Simulation summary

1. a-Ga-Zn-O (cation ratio Ga:Zn = 1:2), Ga atom (bonded to 4 O; 2.96 Å from the defect) at an O vacancy holding one H (charge +1; as H on metal; the missing O was bonded to 2 Ga and 1 Zn; nearest metals Ga at 1.7 Å, Zn at 2.9 Å, Ga at 3.0 Å, Zn at 3.4 Å and Zn at 3.4 Å): r²SCAN (remark: such values missed their lab check; a learned potential made the glass) ⁷¹Ga C_Q 18.8 MHz, quadrupolar asymmetry parameter ηQ 0.34
2. gaseous Mg(SiH3)2, name: bis(silyl)magnesium: binary-encounter-Bethe (BEB) theory on Hartree-Fock orbitals with an ωB97M-V threshold (remark: not checked against measurements) maximum total ionisation cross section by electron impact 12.9 Å², peak position of the electron-impact ionization cross section 52 eV
3. GaN (wurtzite), Mg content 12.5% and Ge content 12.5% of cation sites, single-domain, fully relaxed Ga36Mg6Ge6N48 supercell, one special quasi-random structure: r²SCAN (remark: the same calculation in r2SCAN+rVV10 missed its lab check) d33 piezoelectric coefficient 3.0 pm/V, d31 piezoelectric coefficient -1.5 pm/V, d15 piezoelectric coefficient -3.1 pm/V, piezoelectric strain coefficient d33,f of a laterally clamped film, along c 2.23 pm/V
4. gaseous SnCl2(py), name: dichloro(pyridine)tin: ωB97X-D3(BJ) E_ZPE 2.553 eV
5. amorphous In-Ga-Zn oxide (In:Ga:Zn = 2:1:1), O atom (neighbours Zn at 1.86 Å (which has 4 O), In at 2.09 Å (5 O), In at 2.11 Å (6 O); 3.68 Å from the defect) at interstitial H (charge -1; as H on metal; nearest metals In at 1.8 Å, Ga at 2.4 Å, In at 2.6 Å, In at 3.2 Å and Zn at 3.4 Å): r²SCAN (remark: such values missed their lab check; a learned potential made the glass; usually not the lowest form at this charge; includes a lasting rearrangement of the glass) ¹⁷O NMR quadrupolar coupling parameter C_Q 4.72 MHz, quadrupolar asymmetry parameter ηQ 0.56
6. a-In–Ga–Zn–O with cation ratio In:Ga:Zn = 2:1:2, Zn atom (bonded to 5 O; to 4 O without the defect; 2.70 Å from the defect) at interstitial H (charge -1; as a hydroxyl; nearest metals Ga at 2.3 Å, In at 2.4 Å, In at 2.6 Å, Zn at 2.7 Å and In at 2.9 Å): r²SCAN (remark: not checked against measurements; a learned potential made the glass; metals trap two of the electrons, and in HSE06 such forms are almost never as stable as charge +1; without the cell's charged background, about 0.2 eV higher per unit of positive charge; with the core hole its sign may differ) initial-state Zn 1s core-level binding energy shift relative to the Zn average in the defect-free film 0.21 eV, initial-state Zn 1s core-level binding energy shift relative to the same atom in the defect-free structure -0.20 eV
7. MoO2Cl2 on fluorinated monoclinic HfO2(-111) with 18.3 F/nm², molecular adsorbate, areal density 0.76 nm⁻²: rev-vdW-DF2//r²SCAN+rVV10 (remark: not checked against measurements; the surface is metastable, as it has a lower form; a bond of the surface opens) electronic adsorption energy ΔE_ads, exothermic negative -0.80 eV
8. gas-phase dissociation SiH2(thf)⁺ → SiH(thf) + H⁺, thf: tetrahydrofuran: ωB97M-V//ωB97X-D3(BJ) (remark: not checked against measurements) energy change on dissociation at 0 K 10.16 eV
9. a-In-Ga-O (cation ratio In:Ga = 2:1), In atom (neighbours O at 2.14, 2.15, 2.17, 2.19 and 2.21 Å; nearest metal Ga at 3.31 Å; 4.74 Å from the defect) at an O vacancy (charge +1; the missing O was bonded to 3 In; nearest metals In at 1.9 Å, In at 2.1 Å, In at 2.3 Å, In at 3.4 Å and In at 3.4 Å): r²SCAN (remark: a learned potential made the glass; this form is never the stable one in HSE06) s-projected atomic spin population (PAW sphere) 0.006 electrons, p-orbital spin population in the atom's PAW sphere 0.003 electrons, spin-up minus spin-down d occupation in the atom's PAW sphere 0.001 electrons
10. gaseous WF6(NHMe2)⁺, doublet, in loosely held pieces, cation of: (dimethylamine)hexafluorotungsten: ωB97X-D3(BJ) E_ZPE 2.893 eV
11. amorphous Al2O3 with 7.2 OH per 100 Å² of surface, reaction [C5H7O2]* + Ru(tmm)(CO)3 → [C5H7O2]Ru(tmm)(CO)2* + CO (Ru(tmm)(CO)3 = tricarbonyl(trimethylenemethane)ruthenium) at a full inhibitor layer of acetylacetone (enol) (bound by Hacac + OH* → C5H7O2* + H2O; 3.6 per nm²), 1.11 nm² supercell, gas pressure 10 Pa: transition-state theory on HSE06-D3(BJ)//r²SCAN+rVV10 (remark: not checked against measurements; an unconfirmed saddle; one patch of a glass that a learned potential made; the slab has a lower form; with estimated vibrations) log10 of net reaction events per site per second at 150 °C, disregarding competing reactions -17.6, log10 of net reaction events per site per second at 250 °C, disregarding competing reactions -14.5, log10 of net reaction events per site per second at 350 °C, disregarding competing reactions -12.4
12. an O vacancy holding two H in amorphous In-Ga-Zn oxide (In:Ga:Zn = 1:3:2), mean over sites: DD-PBE0 (remark: a learned potential made the glass; not checked against measurements) lowest elementary-step migration energy of metal-bound H to another metal, charge 0 0.72 eV, minimum single-hop activation energy for 2 M–H → H2 (q = 0) 1.48 eV, lowest one-step barrier height ΔE‡ from a pair of M–H species to M–H plus hydroxyl (q = 0) 1.54 eV